We ran DFT (r2SCAN) on tetragonal Pt4CuAuIn2 in P4/mmm, No. 123 (1 + 1 superlattice) and found that its V/N is 16.2 Å^3/atom.

When cubic Cr3Co in Pm-3n, No. 223 is calculated with DFT-PBEsol, the V/N is 10.9 Å^3/atom.

We ran DFT-PBEsol on trigonal Ti4SnSb in P-3m1, No. 164 (2 + 2 superlattice) and found that its V/N is 17.6 Å^3/atom.

When monoclinic MgPb2SnS4 in C2/m, No. 12 is calculated with DFT (r2SCAN), the V/N is 23.9 Å^3/atom.

We ran DFT (r2SCAN) on monoclinic CsRbCaMgSb2 in Pm, No. 6 (2 + 2 superlattice) and found that its V/N is 38.9 Å^3/atom.

We ran DFT-PBEsol on tetragonal Hf4GaSn in P4/mcc, No. 124 (1 + 1 superlattice) and found that its V/N is 20.5 Å^3/atom.

We ran DFT (r2SCAN) on rhombohedral NbWB4 in R-3m, No. 166 (2 + 2 superlattice) and found that its V/N is 9.5 Å^3/atom.

When orthorhombic TiRhCu2Ni2 in Imm2, No. 44 (1 + 1 superlattice) is calculated with DFT (r2SCAN), the V/N is 12.1 Å^3/atom.